{"compound": "Nb4VS4", "space_group": "C2/m", "method": "r2SCAN", "shear modulus [GPa]": 69, "Young's modulus [GPa]": 172}
{"compound": "CoNi2", "space_group": "P-3m1", "system": "double counting: fixed, kelvin: 600", "method": "r2SCAN+DMFT at 600 K with a fixed double counting, paramagnetic", "paramagnet's gap by DMFT [eV]": 0.0}